Calculated properties

[r²SCAN] Mg₂ZnAs₂(101̄0) surface (space group P3m1), terminated by half a layer of Mg, with MgAs beneath, from the bulk band edges: E_vac − E_CBM = 2.53 eV
[r²SCAN] B2 RuSi, dilute Ge dopant (remark: it replaces Si): solution enthalpy at the solid solubility limit = 0.25 eV, misfit volume ΔV = 2.6 Å³ per solute atom
[r²SCAN+rVV10] TlF(201) surface (space group Pbcm), Tl-terminated, with F beneath, from the bulk band edges: E_vac − E_CBM = 2.84 eV
[HSE06] SrAu2P4 (space group Fddd), (013) surface, ending in P over P and SrAu2, from the bulk band edges: E_vac − E_CBM = 4.04 eV
[r²SCAN with HSE06 band edges] Cu₂MgSiSeS₃ (space group Cm), N_S defect, crystallographic site 2a located at 0.89, 0, 0.73 (remark: further charges may be stable): no-phonon line energy for electron trapping by the defect in charge state 0 = 1.91 eV, relaxation energy E_rel (electron capture, initial charge 0) = 0.19 eV, average vibrational quantum for electron capture by a centre of charge 0 = 43 meV, configuration-coordinate crossing-point barrier for electron capture by the 0 charge state = 3.88 eV, emission peak energy for radiative electron capture in charge state 0 = 1.72 eV, FWHM at 300 K of the luminescence from electron capture by a centre of charge 0 = 0.26 eV
[r²SCAN] rock-salt LiH, Li vacancy (V_Li) diffusion, q=-1: E_m (shortest jump, 2.83 Å) = 0.53 eV
[r²SCAN] Mg₂Pt₅Ga (space group Pbam): density of states at the Fermi level with spin-orbit coupling = 0.39 per eV per atom
[r²SCAN with HSE06 band edges] AgGaGeS4 (space group I-4), Ga vacancy, in the growth that favours it most (remark: further charges may be stable): defect formation energy of the +1 charge state for E_F at the valence band edge = 1.36 eV, defect formation energy of the -1 charge state for E_F at the valence band edge = 3.65 eV, defect formation energy of the -2 charge state for E_F at the valence band edge = 5.47 eV, defect formation energy of the -3 charge state for E_F at the valence band edge = 7.48 eV